DFT results

Within DFT (PBEsol), Al-doped orthorhombic Pbcn Hf0.75Zr0.25O2 with 6.25% of cation sites doped and charge-compensating O vacancies on 1.56% of O sites (0 GPa, Hf23Zr7Al2O63 quasirandom supercell, single configuration) (remark: not checked against measurements) is found to have an energy difference from the polar Pca2_1 phase, E − E(Pca2_1) of 58.4 meV per formula unit. the vapor-phase ligand metathesis of InCl3 with BBr3 giving InBrCl2 and BBr2Cl was studied in ωB97X-D3(BJ), where its In-Br distance (new bond, first product) equals 2.41 Å, its Mayer bond order (MBO) of the newly formed In–Br bond in the first product equals 1.08, its Hirshfeld partial charge on the In atom of the first product equals 0.63 e, its length of the newly formed B–Cl bond in the second product equals 1.73 Å, its B–Cl Mayer bond order in the second product (new bond) equals 1.36 and its Hirshfeld charge of the boron atom in the second product equals 0.11 e. Within DFT (r2SCAN), migration of the Hf(Sn)–V(Sn) pair in rutile tin(IV) oxide (space group P4_2/mnm, no. 136) (path: the lowest for long-range travel along one line, charge -4) (remark: depends on the cell's size; not checked against measurements) is found to have a diffusion barrier at -1.5% volume change under isotropic (hydrostatic) strain of 3.527 eV, a diffusion barrier at +1.5% volume change under isotropic (hydrostatic) strain of 3.506 eV, a migration energy at -2% biaxial strain in the (001) plane of 3.502 eV, a migration energy at +2% biaxial strain in the (001) plane of 3.375 eV, a lowest migration barrier over all orientations with uniaxial stress along [100] giving -1% strain of 3.449 eV and a lowest migration barrier over all orientations with uniaxial stress along [100] giving +1% strain of 3.442 eV. A Si atom (in C4H12N2Si; bonded to 2 N, and to O and Ir of the surface) of reacted SiH2(NMe2)2 (split into C4H12N2Si (on Ir and O), H (on O) and H (on Ir)) on Ir(111)-(2×2) with 0.25 ML of O in fcc sites (adsorbed at a surface density of 0.98 × 10¹⁴ per cm²) was studied in r2SCAN ΔSCF on r2SCAN+rVV10 geometries (remark: its lab check passed, but had no case like this; other products may be lower), where its binding energy of the Si 2p3/2 photoemission line (zero at the Fermi level, calibrated using one measured line) equals 100.80 eV. an O vacancy in the near-interface region of amorphous Al2O3 on (001)-oriented bixbyite In2O3 (4.8 Å from interface 2 on the bixbyite In2O3 side, site coordinated by 4 In) was studied in hybrid DFT (HSE06) (remark: one site in one model), where its total spin magnetization in charge state +2 equals 0.00 μ_B and its d_min(In–In) across the vacancy, q = +2 equals 3.60 Å. Within LAK on r2SCAN geometries, an O atom (bonded to 1 In, 1 Ga and 1 Zn at 1.82 to 2.12 Å) in amorphous oxide with a metal composition of In:Ga:Zn = 1:4:1 (quenched, defect-free, sample ID 8) (remark: such values missed their lab check; a learned potential made the glass) is found to have a nuclear quadrupole coupling constant C_Q of ¹⁷O of 4.85 MHz. Within TASK, an As dangling bond (backed by one As, one Ga and one In) with added OH near the interface of Al2O3 on As-terminated In0.5Ga0.5As(001) (1.3 Å into the In0.5Ga0.5As from interface 2, the lower As-terminated (001) face of In0.5Ga0.5As against Al2O3) (remark: one site in one model; a metastable level in HSE06; a lower structure may be missing; the passivant also bonds to other atoms; the passivant doesn't stay bonded at the defect; the defect moves or rebonds away from this site; its depth differs with its charge; the same calculation in HSE06 missed its lab check) is found to have a thermodynamic charge-state transition energy (0/-1) from the valence band top of In0.5Ga0.5As of 0.20 eV. Within LAK ΔSCF on r2SCAN geometries, a Ga atom (with a share of the trapped electrons; neighbours O at 1.88, 1.90 and 1.94 Å; nearest metal Ga at 2.37 Å; 1.02 Å from the defect) at an O vacancy with one H 3.0 Å away (charge -1; as H on metal; the missing O was bonded to 3 Ga; the metals nearest to the vacant site are Ga at 1.0 Å, Ga at 1.8 Å, Ga at 2.5 Å, Ga at 3.0 Å and Ga at 3.2 Å) in Ga2O3 in the amorphous state (remark: not checked against measurements; a learned potential made the glass; metals trap two of the electrons; includes a lasting rearrangement of the glass; without the cell's charged background, about 0.2 eV higher per unit of positive charge) is found to have a core-electron binding energy shift ΔCEBE of Ga 2p from the Ga mean in the defect-free film of -0.52 eV. The etch step (*Si)(*SiH)2Si• + SF4(g) → (*Si)(*SiH)2SiF + SF3(g) (the dangling bond taking F from SF4) on H-terminated Si(110) (one H per surface Si atom) (1.25 nm² supercell) was studied in r2SCAN+rVV10 (remark: a structure isn't fully relaxed), where its length of the newly formed Si–F bond in the product equals 1.62 Å. interstitial Mo in amorphous ZrO2 (charge +3, Fermi level at the gap centre, ⟨lowest-energy site⟩ averaged over the simulation cells) was studied in DFT (r2SCAN) (remark: not checked against measurements; a learned potential made the glass), where its solution energy referenced to bulk Mo equals -0.40 eV and its solution energy relative to an isolated Mo atom equals -6.01 eV. A substitutional Sc impurity at the Y site (Sc(Y)) in C-type yttrium sesquioxide (charge +1, spin 1/2, on the Y site with 6 O at a mean 2.28 Å, about C1 symmetry, nucleus: Y with 6 O at 2.22 to 2.34 Å, 2.34 Å from the atom with the most spin) was studied in DD-PBE0 on HSE06 geometries, where its Voronoi spin population of the atom equals -0.011 electrons. The O-Fe pair (O(N)–Fe(Ga)) in wurtzite gallium mononitride (space group P6_3mc, no. 186) (charge 0, spin 2, about Cs symmetry, nucleus: Ga with 4 N at 1.91 to 1.96 Å, 3.2 Å from the atom with the most spin, mean of 2 alike) was studied in r2SCAN on HSE06 geometries (remark: the isotropic part lacks core polarization; in a test radical the isotropic part was over 25% off the all-electron value), where its isotropic hyperfine parameter a(⁶⁹Ga) equals 10.4 MHz and its dipolar hyperfine coupling T(⁶⁹Ga) (A∥ = A_iso + 2T) equals 0.76 MHz. The H-Ta pair (H(i)–Ta(Hf)) in ordered Hf0.5Zr0.5O2 (space group Pc, no. 7) (ordered alloy, lowest-energy configuration for each charge state) was studied in hybrid DFT (HSE06) (remark: not checked against measurements), where its lowest diagonal component of the elastic dipole tensor in its principal axes, for charge state -2 and a Fermi level at the valence band edge (positive if it swells the crystal) equals -0.9 eV, its middle eigenvalue of the elastic dipole tensor, charge state -2, E_F at the valence band maximum (positive for lattice expansion) equals 4.3 eV and its largest elastic dipole eigenvalue at charge -2, Fermi energy at the valence-band maximum (positive if the lattice expands) equals 15.0 eV. Within PBEsol ΔSCF on HSE06 geometries, an O atom (bonded to 1 H at 1.00 Å and 2 Al at 1.85 to 1.92 Å; bonded to the added H; 2.6 Å into the amorphous Al2O3 from the interface) at an O vacancy with added 2 H (charge +2; 1.8 Å into the amorphous Al2O3 from the interface) in a stack of bilayer of a-Al2O3 on top of a-SiO2 (remark: atoms' shifts narrowly missed their lab check; one small model of the interface; includes a wider rearrangement of the stack) is found to have an O 1s core-level shift relative to the same atom in the defect-free structure of 2.42 eV, an O 1s initial-state shift referenced to the same atom without the defect of 2.15 eV and an O 1s chemical shift due to final-state effects, relative to the same atom in the defect-free system of 0.27 eV. Si-H bond cleavage in SiH(SiH3)2-H (Si cluster model) by aqueous HF (microsolvated by 6 extra waters, 1 mol/L etchant, associative route) was studied in LC-ωPBE-D3(BJ)/SMD//B3LYP-D4 (remark: this method missed its lab check), where its Gibbs energy of activation at 25 °C taken as the largest increase from the reactants or any preceding minimum equals 87.0 kJ mol⁻¹ and its log₁₀(k_TST/s⁻¹) per bond (25 °C, [etchant] = 1 M) equals -2.4. Within DFT (PBEsol), wurtzite-type AlN with magnesium substituted on 16.7% and zirconium on 16.7% of the cation sites ((0001) thin film, in-plane biaxial strain 0%, one Al32Mg8Zr8N48 quasirandom supercell, homogeneous ferroelectric switching along the path through the planar h-BN-like configuration) (remark: the same calculation in r2SCAN+rVV10 missed its lab check; real films switch at far lower fields) is found to have a homogeneous-switching coercive field from the path's steepest slope, forward of 21.1 MV/cm and a backward-switching intrinsic E_c, from the steepest gradient of the energy–polarization path of 20.5 MV/cm.